First-principles data

The reaction GeH4(g) → GeH3* + H* (dissociative adsorption) at the two atoms of one dimer (bare Si and bare Si) on clean Si(001)-2×1 with +3.0% in-plane biaxial strain (periodic surface cell, 2.51 nm²) was studied in transition-state theory on HSE06-D3(BJ)//r2SCAN+rVV10 (remark: r2SCAN+rVV10 missed its lab check on barriers), where its common logarithm of the rate constant in s⁻¹ for the adsorbed reactant to cross the barrier at 800 °C equals 10.8 and its common logarithm of the rate constant in s⁻¹ for the adsorbed reactant to cross the barrier at 1000 °C equals 11.0.